Calculated properties

Task: estimate the r2SCAN0 result for Ba2PbUO6 in Fm-3m.
Answer: computed min. direct gap 3.548 eV

Task: estimate the rev-vdW-DF2 result for ZrP₂O₆H₂ in P3̄m1 (at the lattice parameters of ZrP₂O₆F₂).
Answer: computed min. direct gap 4.295 eV

Task: estimate the DFT-LDA result for lead thiosilicate in Ama2.
Answer: computed min. direct gap 1.613 eV

Task: estimate the HSE06 hybrid DFT result for Cs₂Hg₂S₃ in C2/m.
Answer: computed min. direct gap 1.537 eV

Q: What does HSE06 hybrid DFT give for Be₂SnGePAs₃ in P1 (at 1 GPa)?
A: The computed min. direct gap is 1.606 eV and the direction-averaged hole mass m_h (harmonic mean) is 0.205 m_e.

Q: What does DFT-LDA give for zinc silicon phosphide in Pna2₁ (+1.5% uniaxial deformation along [100])?
A: The computed min. direct gap is 1.565 eV.
When unstrained ZnSiP2 (I-42d) is measured, the smallest direct gap is 3.03 eV (80 K, thermoreflection).

Task: estimate the HSE06+D3 result for C₇H₆N₄Se₃ in P1̄ (at the lattice parameters of C₇H₆N₄S₃).
Answer: computed min. direct gap 2.255 eV and direction-averaged hole mass m_h (harmonic mean) 2.511 m_e

Task: estimate the HSE06 hybrid DFT result for Sr₂GeF₈ in C2/m.
Answer: computed min. direct gap 7.593 eV